Simulation summary

We ran DD-r2SCAN on an Y–Si defect pair (Y_Al–Si_Al) in aluminium nitride (in its lowest form at each charge) (remark: not checked against measurements) and found that its relaxation volume of the defect with charge +1, electron chemical potential at the VBM is 9.0 Å³, its relaxation volume in charge state +1 with the Fermi level at the conduction band minimum is 16.1 Å³, its change in formation energy per unit tensile biaxial strain in the (001) plane for charge state +1 with the Fermi level at the valence band maximum is -144 meV/%, its strain derivative of the defect formation energy for uniaxial stress along [100] (tensile strain positive), charge state +1, E_F at the VBM, minimum over defect orientations is -75 meV/% and its maximum strain derivative of the defect formation energy over orientations, uniaxial tension along [100], charge state +1, Fermi level at the VBM is -39 meV/%.

When the reactant complex of the gas-phase ligand exchange SiBr4 + AlI3 → SiBr3I + AlBrI2 (singlet) is calculated with PBE0-D3(BJ)//ωB97X-D3(BJ) (remark: not checked against measurements), the enthalpy relative to the separated reactants at 298 K is -31.0 kJ/mol.

We ran DFT (r2SCAN) on the fcc Cu Σ3(112)[1-10] symmetric tilt GB with Co solute (substituting for Cu, 6.39 solute atoms per nm²) (remark: the solute's site lies off the boundary plane) and found that its d_min(Co-Cu) is 2.45 Å, its d_min(Co-Co) is 2.53 Å, its Bader charge of the Co solute is 0.18 e, its normal expansion relative to the clean grain boundary is 0.03 Å and its m_Co, magnetic moment of the Co solute is 1.87 μB.

When a ferroelectric o-phase (Pca21) Hf0.5Zr0.5O2 (001) layer between two grounded Ti-terminated TiN (111) contacts (8 cation planes thick, ordered alloy, rock-salt TiN strained to fit the film, abrupt single-domain model, polarization counted from cubic fluorite, with 1/2 F added for each outermost cation at its top interface, polarized away from the top interface) is calculated with RPBE on r2SCAN+rVV10 geometries (remark: the same calculation in HSE06 missed its lab check), the electron Schottky barrier height with polarization pointing away from the interface is 0.59 eV and the n-type Schottky barrier with polarisation pointing towards the interface is 0.32 eV.

When the H2O* → OH* + H* step on ruthenium(0001) carrying 3.1 preadsorbed N,N'-dimethylacetamidinate (Me-amd) ligands per nm² (1.59 nm² cell, Me-amd: N,N'-dimethylacetamidinate) is calculated with r2SCAN+rVV10//rev-vdW-DF2 (remark: the same calculation in rev-vdW-DF2 missed its lab check on clean surfaces' barriers; the clean surface's cell may differ in width), the transition-state destabilisation relative to the clean surface, both energies referenced to the gas (positive = less stable) is -0.21 eV.

When Ta solute in cubic hafnium(IV) carbide [Fm-3m, no. 225] (rich limits set by the pure elements or spontaneous vacancies, ignoring other compounds) is calculated with RPBE on r2SCAN geometries (remark: not checked against measurements), the Q_int (equilibrium, Hf-rich, from the most stable site) is 11.61 eV and the Q_int (equilibrium, C-rich, from the most stable site) is 12.73 eV.

When holmium-doped tetragonal Hf0.5Zr0.5O2 (space group P42/nmc) with Ho on 12.5% of its cation sites and compensating vacancies on 3.12% of its O sites (stress-free, one quasi-random Hf14Zr14Ho4O62 cell) is calculated with DFT (PBEsol) (remark: not checked against measurements), the smallest of the three pseudocubic lattice parameters is 5.100 Å, the length of the middle pseudocubic axis is 5.102 Å and the longest pseudocubic lattice constant is 5.138 Å.

When the protonolysis reaction GeCl2(OCH3)2(g) + CH3OH(g) → GeCl(OCH3)3(g) + HCl(g) is calculated with CCSD(T)//ωB97X-D3(BJ), the enthalpy change of the reaction at 298 K is 17.7 kJ/mol.

When a vanadium interstitial in alpha-quartz germanium(IV) oxide (in the lowest form on its migration path) is calculated with DFT (r2SCAN) (remark: a rival form or path lies close; the supercell may bias an open shell's anisotropy; not checked against measurements), the lowest principal elastic dipole moment at charge +2 and E_F = E_v (positive sign: defect expands the lattice) is 0.4 eV, the second-largest principal value of the elastic dipole tensor P_ij at q = +2 with the Fermi level at the valence band edge (positive sign for expansion) is 2.9 eV and the maximum eigenvalue of the elastic dipole tensor P_ij for q = +2 and E_F = E_VBM (positive = expansive) is 6.3 eV.

When Si2H6(ads) → SiH3SiH2(ads) + H(ads) on Me-amd-precovered (3.2 nm⁻²) Co/Si-terminated CoSi(100) (1.56 nm² cell, Me-amd: N,N'-dimethylacetamidinate) is calculated with rev-vdW-DF2 (remark: this method missed its lab check on clean surfaces' barriers; the layer has a lower arrangement that the search missed), the TS energy vs. gas-phase reactant is -0.86 eV.

When a Zn atom (bonded to 4 O; 3.91 Å from the defect) at interstitial H (charge -1; as H on metal; nearest metals Zn at 1.6 Å, In at 1.9 Å, In at 3.1 Å, In at 3.3 Å and Zn at 3.5 Å) in amorphous In-Ga-Zn-O (In:Ga:Zn = 2:1:3) is calculated with HSE06 on r2SCAN geometries (remark: such values missed their lab check; a learned potential made the glass; usually not the lowest form at this charge), the ⁶⁷Zn quadrupole coupling constant (C_Q) is 22.4 MHz.

When 4-layer GaSe with stacking sequence AbbA-BccB-CaaC-AccA (sites lettered from the bottom, anions in capitals) is calculated with HSE06 on r2SCAN+rVV10 geometries (remark: not checked against measurements), the atom-averaged electrostatic potential of layer 2 minus that of layer 1 (counting from the bottom) is -7.4 mV, the atom-averaged electrostatic potential of layer 3 minus that of layer 2 (counting from the bottom) is -16.0 mV and the atom-averaged electrostatic potential of layer 4 minus that of layer 3 (counting from the bottom) is -8.2 mV.